DFT results

At the r²SCAN level, C_Al-C_Al in alpha-Al2O3 in R-3c (charge +2, Ci symmetry, local vibrational mode: the 4th highest of 6, shared by the defect's C and C) shows a fraction of the mode's kinetic energy on the other of the two defect C atoms of 0.38, a proportion of the vibrational mode's kinetic energy carried by one atom of the defect's carbon pair of 0.37, a mode kinetic energy fraction on O at 1.31 Å from the defect C atom (higher value of 2 such neighbors) of 0.06, a mode kinetic energy fraction on O at 1.31 Å from the defect C atom (lower value of 2 such neighbors) of 0.06, a mode kinetic energy fraction on O at 1.32 Å from the defect C atom (higher value of 2 such neighbors) of 0.04 and a mode kinetic energy fraction on O at 1.32 Å from the defect C atom (lower value of 2 such neighbors) of 0.04.